{"compound": "amorphous indium-gallium oxide (2:1 In:Ga)", "system": "O atom (of a hydroxyl; neighbours Ga at 1.86 Å (which has 5 O), In at 2.16 Å (5 O); H at 1.026 Å; 1.03 Å from the defect) at interstitial H (charge +1; as a hydroxyl; nearest metals In at 2.3 Å, Ga at 2.4 Å, Ga at 2.7 Å, In at 3.0 Å and In at 3.2 Å)", "method": "LAK with a full core hole on r2SCAN geometries", "remark": "such values missed their lab check; a learned potential made the glass", "chemical shift of the O K absorption edge onset vs. the same atom with the defect absent [eV]": 1.92, "shift of the intensity-weighted mean energy of the O K-edge absorption vs. the same atom with the defect absent [eV]": 1.19}